Calculated properties

* orthorhombic Au5 Cu6 Zn1 (Immm, #71): EV93 DOS within ~0.4 eV of EF 0.295 states/eV per atom
* triclinic Ga3 La1 Mg9 (P-1, #2): r²SCAN DOS within ~0.4 eV of EF 0.373 states/eV per atom
* δ3-MoN, Ir on the Mo site (IrMo) (site 1 of 2), 12.5% Ir: GGA-PBEsol DOS within ~0.4 eV of EF 0.389 states/eV per atom
* Al4N2PAs (P3m1), Se substituting for As, 1 in 4: GGA-PBEsol DOS within ~0.4 eV of EF 0.134 states/eV per atom
* 1T-HfTe2 (P-3m1): rVV10 DOS within ~0.4 eV of EF 0.284 states/eV per atom
* monoclinic Mo3 Si3 Ti2 (C2/c, #15), Mn on the Ti site (MnTi), 1 in 8: HSE06 DOS within ~0.4 eV of EF 0.435 states/eV per atom, spin polarisation of the electronic states near the Fermi level 1.93 %, total spin moment ms of the cell 2.765 μB, largest local spin magnetic moment μ_spin 3.835 μB
* trigonal Au2 In3 Pt1 Y3 (P31m, #157), neutral H interstitial (H_i), 27-atom cell: SCAN+rVV10 DOS within ~0.4 eV of EF 0.404 states/eV per atom
* NaUO4 (R-3m), neutral U vacancy, 24-atom cell: GGA-PBEsol (remark: doubtful) DOS within ~0.4 eV of EF 0.559 states/eV per atom, spin polarisation of the electronic states near the Fermi level -8.81 %, total spin moment ms of the cell 7.695 μB
* orthorhombic Ag1 La2 Si3 (Fmmm, #69), Lu on the La site (LuLa) (next to 4 Ag and 8 Si), 1 in 8: AM05 DOS within ~0.4 eV of EF 0.401 states/eV per atom
* triclinic Ag7 Al1 (P-1, #2): LDA DOS within ~0.4 eV of EF 0.276 states/eV per atom
* orthorhombic C2 Ga1 V4 (Cmcm, #63), In on the Ga site (In_Ga), 1 in 6: r²SCAN+SOC DOS within ~0.4 eV of EF 0.613 states/eV per atom
* Ti2Ga (I4/mmm), Zr substituting for Ti, 1 in 18: r²SCAN+SOC DOS within ~0.4 eV of EF 0.662 states/eV per atom
* V7Ni6 (R-3m), Nb substituting for V (6-fold site), 1 in 28: GGA-PBEsol DOS within ~0.4 eV of EF 1.226 states/eV per atom
* tetragonal Mn3 Si4 (I4/mmm, #139), Zn on the Si site (ZnSi) (next to 8 Mn and 6 Si), 1 in 20: GGA-PBEsol DOS within ~0.4 eV of EF 0.598 states/eV per atom, spin polarisation of the electronic states near the Fermi level -30.10 %, total spin moment ms of the cell 5.365 μB, largest local spin magnetic moment μ_spin 0.925 μB
* cubic N1 Ti3 Zr1 (Pm-3m, #221): r²SCAN DOS within ~0.4 eV of EF 0.947 states/eV per atom
* trigonal Pd1 Te2 (P-3m1, #164), Si on the Pd site (SiPd), 1 in 9: r²SCAN DOS within ~0.4 eV of EF 0.423 states/eV per atom